Simulation summary

formula	system	method	remark	result
Sr-doped polar orthorhombic ZrO₂ (Pca2₁) with Sr on 6.25% of cation sites and charge-compensating vacancies on 3.12% of O sites	(001) film at 0% biaxial strain, one quasi-random Zr30Sr2O62 cell, single domain, axis 1 the long one and 3 along the polarization as counted from fluorite	GGA-PBEsol	not checked against measurements	effective piezoelectric coefficient d33,f of a clamped film along the film normal -4.42 pm/V
dissociative attachment of a free electron to IrHCl₂ (gas phase, products IrHCl⁻ and Cl)	-	r²SCAN-D4//ωB97X-D3(BJ)	not checked against measurements	Eth (thermochemical, 0 K) 1.45 eV